Computed values

PBEsol on HSE06 geometries predicts that Zn on Si's site in 3C-SiC (F-43m) (3C polytype, charge +1, spin 3/2, about Td symmetry, nucleus: Zn with 4 C at 2.07 Å, part of the defect, 2.07 Å from the atom with the most spin) has a ⁶⁷Zn quadrupolar coupling constant CQ of 0.00 MHz and a spin-up minus spin-down electron count in the atom's Voronoi cell of 0.207 electrons.
HSE06 gives Os_{Zn} in zinc(II) oxide (ZnO) (charge +1, spin 3/2, about Cs symmetry, nucleus: Zn with 4 O at 1.95 Å, 3.47 Å from the atom with the most spin, mean of 2 alike) (remark: the ground state is unsure) a ⁶⁷Zn quadrupolar coupling constant CQ of 10.4 MHz, an asymmetry parameter of the electric-field-gradient (EFG) tensor of 0.14, a spin-up minus spin-down electron count in the atom's Voronoi cell of 0.013 electrons, a s-projected spin magnetization within the atom's PAW sphere of 0.004 electrons, a site-projected net spin of p character (PAW sphere) of 0.005 electrons and an atomic d spin population ρd (PAW sphere) of 0.005 electrons.
DD-PBE0 on HSE06 geometries gives Zn on B's site in cubic BN (charge 0, spin 1/2, about C3v symmetry, nucleus: Zn with 4 N at 1.80 to 1.86 Å, part of the defect, 1.86 Å from the atom with the most spin) a ⁶⁷Zn quadrupolar coupling constant CQ of 57.3 MHz and a spin-up minus spin-down electron count in the atom's Voronoi cell of 0.093 electrons.
HSE06 predicts that the Zn_{In}–Zn_{In} complex in cubic indium sesquioxide (charge -1, spin 1/2, on the In site with 6 O at a mean 2.18 Å and the In site with 6 O at a mean 2.19 Å, about C1 symmetry, nucleus: Zn with 5 O at 2.05 to 2.16 Å, part of the defect, 2.58 Å from the atom with the most spin) (remark: this charge is never the stable one) has a ⁶⁷Zn quadrupolar coupling constant CQ of 17.4 MHz, an asymmetry parameter of the electric-field-gradient (EFG) tensor of 0.21, a spin-up minus spin-down electron count in the atom's Voronoi cell of 0.004 electrons, a s-projected spin magnetization within the atom's PAW sphere of -0.003 electrons, a site-projected net spin of p character (PAW sphere) of -0.003 electrons and an atomic d spin population ρd (PAW sphere) of 0.010 electrons.
HSE06 gives the Zn_{Sn}–Sb_{Sn} complex in rutile stannic oxide (P4_2/mnm) (charge 0, spin 1/2, about Cs symmetry, nucleus: Zn with 6 O at 2.05 to 2.27 Å, part of the defect, 2.27 Å from the atom with the most spin) a ⁶⁷Zn quadrupolar coupling constant CQ of 16.3 MHz, an asymmetry parameter of the electric-field-gradient (EFG) tensor of 0.23, a spin-up minus spin-down electron count in the atom's Voronoi cell of -0.003 electrons, a s-projected spin magnetization within the atom's PAW sphere of -0.001 electrons, a site-projected net spin of p character (PAW sphere) of -0.002 electrons and an atomic d spin population ρd (PAW sphere) of 0.001 electrons.
HSE06 predicts that the Zn_{Ga}–Fe_{Ga} complex in beta-gallia (C2/m) (charge +1, spin 3/2, on the Ga site with 4 O at a mean 1.84 Å and the Ga site with 6 O at a mean 2.00 Å, about C1 symmetry, nucleus: Zn with 4 O at 1.88 to 2.07 Å, part of the defect, 3.43 Å from the atom with the most spin) (remark: the ground state is unsure) has a ⁶⁷Zn quadrupolar coupling constant CQ of 31.6 MHz, an asymmetry parameter of the electric-field-gradient (EFG) tensor of 0.17, a spin-up minus spin-down electron count in the atom's Voronoi cell of 0.007 electrons, a site-projected net spin of p character (PAW sphere) of 0.001 electrons and an atomic d spin population ρd (PAW sphere) of 0.006 electrons.
HSE06 predicts that Zn on Al's site next to a vacancy of O in alpha-Al2O3 (R-3c) (charge 0, spin 1/2, about C1 symmetry, nucleus: Zn with 4 O at 1.96 to 2.17 Å, part of the defect and with the most spin) has a ⁶⁷Zn quadrupolar coupling constant CQ of 25.2 MHz, an asymmetry parameter of the electric-field-gradient (EFG) tensor of 0.37, a spin-up minus spin-down electron count in the atom's Voronoi cell of 0.271 electrons, a s-projected spin magnetization within the atom's PAW sphere of 0.051 electrons, a site-projected net spin of p character (PAW sphere) of 0.055 electrons and an atomic d spin population ρd (PAW sphere) of 0.012 electrons.
PBEsol on HSE06 geometries gives W_{Ga} in indium gallium zinc oxide (InGaZnO4) (P2/m) (Ga and Zn ordered in rows, charge +2, spin 1/2, about Cs symmetry, nucleus: Zn with 4 O at 1.92 to 2.06 Å, 3.3 Å from the atom with the most spin, mean of 2 alike) (remark: sensitive to the k-mesh) a ⁶⁷Zn quadrupolar coupling constant CQ of 14.5 MHz and a spin-up minus spin-down electron count in the atom's Voronoi cell of 0.001 electrons.